Calculated properties

At the HSE06 level, a neutral Pd vacancy (8-fold site) in MgY2Pd3Al4 (space group P-4m2) (40-atom cell) shows a DOS within ~0.4 eV of E_F of 0.479 states/eV per atom. At the PBEsol level, intermetallic Ca₂Nb₄IrPt₃ (space group Amm2) shows an atomic volume of 20.5 A^3/atom. At the PBEsol level, Mn3Cr4Fe3CoSi5 (space group R3m) (remark: doubtful) shows a formation enthalpy of -0.35 eV atom⁻¹. According to r2SCAN, HgZnS2 (space group Cm) has a hole effective mass (harmonic mean over directions) of 0.270 m_0. According to rVV10, the point defect Sn_In in InGeTe (space group R3̄m) (1 in 8) has a ΔE_sub of 0.57 eV. At the PBEsol level, the point defect Pd_Ga× in intermetallic Ba₂RhPdGa (space group P4/nmm) (30-atom cell) shows a DOS within ~0.4 eV of E_F of 0.502 states/eV per atom. At the HSE06 level, ordered Rb₀.₅K₀.₅SbS₂ (100) (space group C2) (19.0 Å film) shows a mean nearest-neighbour (NN) spacing of 2.616 Å, a distance between the top and bottom atomic planes of the slab of 18.22 Å and a shortest interatomic distance d_min of 2.397 Å. According to r2SCAN, intermetallic Sr₂Pd₂Ga (space group Immm) has a formation enthalpy of -0.69 eV atom⁻¹. According to r2SCAN, the point defect Va_Mg× (next to 1 Ca, 5 Mg and 4 Rh) in intermetallic CaMg₈Rh₄ (space group C2/m) (26-atom cell, from the pure elements) has a formation enthalpy of 0.86 eV. According to HSE06, a (110)-oriented surface of niobium telluride Nb₅Te₄ (space group I4/m) (14.5 Å film) (remark: doubtful: it includes the strain energy of another functional's geometry) has a γ_surf of 0.35 J/m2. At the r2SCAN level, the titanium nickel germanide Ti₃Ni₄Ge₄ (space group Immm) shows a DOS within ~0.4 eV of E_F of 0.551 states/eV per atom. At the HSE06 level, a (111)-oriented surface of sodium palladium hydride Na₂PdH₆ (space group Fm3̄m) (12.5 Å film) shows an E_vac − E_VBM of 6.37 eV. At the PBEsol level, intermetallic CaZn₃Al (100) (space group I4mm) (4.2 Å film) shows an electron work function of 3.59 eV. According to DD-r²SCANH, the strontium gallium nitride Sr₃Ga₃N₅ (space group P1̄) has a calculated widest gap in the density of states around E_F of 3.011 eV and a calculated E_LUMO − E_HOMO of 3.011 eV. According to r²SCAN+rVV10, Os substituting for Fe in TiFeO4 (space group I-4m2) (1 in 5) (remark: doubtful) has a ΔE_sub of -0.05 eV. At the PBEsol level, the point defect Va_Au× in intermetallic MnAuZn₂ (space group I4̄m2) (32-atom cell) shows an average outward breathing displacement of the defect's nearest neighbours of -0.073 Å and a maximum host-atom displacement Δr_max of 0.124 Å. At the vdW-DF2 level, In₃AlN₃P (112̄0) (space group P3m1) (5.3 Å film) shows an electron affinity of 4.69 eV. At the r2SCAN level, Gd substituting for Mo in scheelite-type SrMoO4 (space group I41/a) (1 in 4) shows a M_tot per cell of 4 Bohr magnetons and a largest single-site spin moment (m_max) of 6.718 Bohr magnetons. According to r²SCAN+D3(BJ)-ATM, Hf₂N₂Se (112̄0) (space group P6₃/mmc) (7.2 Å film) has an E_vac − E_VBM of 6.15 eV. At the r²SCAN+SOC level, the point defect Lu_La (next to 10 Ge and 2 Pt) in lanthanum platinum germanide La₂PtGe₃ (space group Pmm2) (1 in 8) (remark: doubtful: it includes the strain energy of another functional's geometry) shows a ΔE_sub of 0.93 eV. According to HSE06+D3(BJ), the point defect Cl_F (site 6 of 6) in ZnAs₂F₁₂ (space group P1̄) (1 in 36) has a calculated widest gap in the density of states around E_F of 4.201 eV and a calculated E_LUMO − E_HOMO of 4.201 eV. According to r2SCAN, the point defect Oᵢ× in In₂Ga₅PAs₆ (space group R3m) (42-atom cell) has a maximum host-atom displacement Δr_max of 0.462 Å. At the LDA level, the point defect Ag_Ir in intermetallic V₆IrAl (space group Pm3̄) (1 in 4) shows a DOS within ~0.4 eV of E_F of 1.109 states/eV per atom. At the HSE06 level, Ge substituting for Al in AlF3 (space group Pm-3m) (1 in 16) shows a ΔE_sub of 7.72 eV. At the PBEsol level, Fr₅HF₄ (001) (space group I4/m) (9.2 Å film) shows an E_vac − E_VBM of 3.20 eV. At the r²SCAN+D3(BJ)-ATM level, a (101̄1)-oriented surface of lanthanum niobium oxide La₆NbO₁₂ (space group R3̄) (13.2 Å film) shows an electron work function of 5.41 eV. At the PBEsol level, the point defect Cs_Ba in intermetallic BaRhCu₂ (space group R3m) (1 in 8) shows a ΔE_sub of 1.77 eV. According to PET-MAD-S 1.6 (machine-learned potential), the magnesium lutetium scandium boride MgLuScB₆ (space group P6̄m2) has a compression modulus of 146 GPa. At the HISS level, the point defect Zr_Y× in yttrium zirconium nitride Y₄ZrN₅ (space group I4/m) (30-atom cell) shows a DOS within ~0.4 eV of E_F of 0.154 states/eV per atom. According to r2SCAN, SnGeTe2S2 (space group C2) has an atomic volume of 32.7 A^3/atom. According to SCAN+rVV10, the point defect In_Si in SiBiSe₃ (space group R3̄) (1 in 6) (remark: doubtful) has a M_tot per cell of 0.126 Bohr magnetons and a largest single-site spin moment (m_max) of 0.011 Bohr magnetons. According to DD-r²SCANH, Cu substituting for Zn (4-fold site) in LaZn3N3 (space group P63/mmc) (1 in 18) has a calculated E_LUMO − E_HOMO of 0.000 eV.